First-principles data

rev-vdW-DF2 gives N2H4 on Ir(211) precovered with C5HF6O2 (hfac) at 1.6 per nm² (1.82 nm² cell, hfac: hexafluoroacetylacetonate) a d_min(N–Ir), adsorbate N to surface Ir of 2.16 Å, a N–H bond distance in the adsorbate of 1.03 Å and a r(N–N) within the adsorbate of 1.48 Å.